Calculated properties

Q: What does GGA-PBEsol give for Sr3CaAu4Sb4 [Fmm2] (remark: doubtful: the cell and its end members may not have kept one structure)?
A: The SrAuSb–CaAuSb mixing energy (P-6m2 endmembers as reference) is 4.869 meV per atom.